Q: What does r²SCAN give for PdPtTi (P6$_{3}$/mmc)?
A: The average DOS within approximately ±0.2 eV of the Fermi level is 0.725 states/eV per atom, the directionally averaged bare plasma frequency is 4.642 eV, the intraband plasma frequency ω$_{p}$ (E ∥ ab) is 4.329 eV, the c-axis Drude plasma frequency is 5.212 eV, the direction-averaged ρλ is 10.03 10⁻¹⁶ Ω m² and the basal-plane resistivity scaling figure of merit (ρ$_{0λ}$) is 11.85 10⁻¹⁶ Ω m².

Task: estimate the HSE06 result for CaLaMg$_{4}$ (Immm).
Answer: average DOS within approximately ±0.2 eV of the Fermi level 0.839 states/eV per atom

Q: What does r²SCAN give for CGeSi$_{6}$ (P3m1)?
A: The average DOS within approximately ±0.2 eV of the Fermi level is 0.068 states/eV per atom.

Task: estimate the HSE06 result for CrB-type tantalum monoboride ((001) plane strained biaxially by -0.8%).
Answer: average DOS within approximately ±0.2 eV of the Fermi level 0.183 states/eV per atom, mean magnitude of the group velocity on the Fermi surface 7.430 10⁵ m/s, E(ε) − E(0) 2.870 meV per atom and mean biaxial stress (tension positive) -5.302 GPa

Task: estimate the r2SCAN+rVV10 result for CuPtRuTa (Pmmm).
Answer: average DOS within approximately ±0.2 eV of the Fermi level 0.181 states/eV per atom and mean magnitude of the group velocity on the Fermi surface 5.221 10⁵ m/s

Task: estimate the LDA result for AuNiS$_{2}$ (R$\bar{3}$m).
Answer: average DOS within approximately ±0.2 eV of the Fermi level 0.599 states/eV per atom and mean magnitude of the group velocity on the Fermi surface 3.943 10⁵ m/s

Task: estimate the LDA result for NbCoPtSi2 (I-4m2).
Answer: average DOS within approximately ±0.2 eV of the Fermi level 0.792 states/eV per atom

Q: What does HSE06 give for B2 cobalt aluminide ((111) plane strained biaxially by +3%)?
A: The average DOS within approximately ±0.2 eV of the Fermi level is 0.214 states/eV per atom, the mean magnitude of the group velocity on the Fermi surface is 3.442 10⁵ m/s, the E(ε) − E(0) is 28.11 meV per atom and the mean biaxial stress (tension positive) is 12.79 GPa.

Q: What does LDA give for RbKO6 (C2/m)?
A: The average DOS within approximately ±0.2 eV of the Fermi level is 1.532 states/eV per atom.

Q: What does r2SCAN-L give for Hf$_{2}$OZr$_{2}$ (P$\bar{3}$m1)?
A: The average DOS within approximately ±0.2 eV of the Fermi level is 0.753 states/eV per atom.

Q: What does HSE03 give for GeHf$_{3}$Sn$_{2}$ (P3m1) (at the lattice parameters of Pb$_{3}$GeSn$_{2}$) (remark: doubtful: a control may not isolate what it is meant to, or may not be quite as described)?
A: The average DOS within approximately ±0.2 eV of the Fermi level is 0.674 states/eV per atom.

Task: estimate the PBEsol result for NbCoGa2 (P4/mmm) (-3% uniaxial strain along [100]).
Answer: average DOS within approximately ±0.2 eV of the Fermi level 0.525 states/eV per atom, mean magnitude of the group velocity on the Fermi surface 3.780 10⁵ m/s, spin polarisation in the vicinity of the Fermi level 15.82 %, max. atomic spin moment m$_{s}$ 0.296 μ_B, E(ε) − E(0) 6.980 meV per atom and uniaxial stress (tension positive) -5.543 GPa

Q: What does AM05 give for BCo$_{2}$In$_{2}$La (P4/mmm)?
A: The average DOS within approximately ±0.2 eV of the Fermi level is 0.612 states/eV per atom, the spin polarisation in the vicinity of the Fermi level is 19.07 % and the max. atomic spin moment m$_{s}$ is 0.711 μ_B.

Task: estimate the PBEsol result for WMo2Mn (F-43m).
Answer: average DOS within approximately ±0.2 eV of the Fermi level 0.961 states/eV per atom, mean magnitude of the group velocity on the Fermi surface 3.214 10⁵ m/s, Voigt–Reuss–Hill shear modulus 123.2 GPa, modulus of elasticity (Hill average) 323.7 GPa, elastic modulus C$_{11}$ 470.1 GPa and elastic modulus C$_{12}$ 199.8 GPa

Task: estimate the HSE12s result for CaLaAuCu (Amm2).
Answer: average DOS within approximately ±0.2 eV of the Fermi level 0.666 states/eV per atom and mean magnitude of the group velocity on the Fermi surface 4.081 10⁵ m/s

Q: What does PBEsol give for ScRu2P2 (I4/mmm)?
A: The average DOS within approximately ±0.2 eV of the Fermi level is 0.391 states/eV per atom, the Voigt–Reuss–Hill shear modulus is 98.77 GPa, the modulus of elasticity (Hill average) is 254.9 GPa, the elastic modulus C$_{11}$ is 352.5 GPa, the elastic modulus C$_{12}$ is 147.3 GPa and the elastic modulus C$_{13}$ is 120.5 GPa.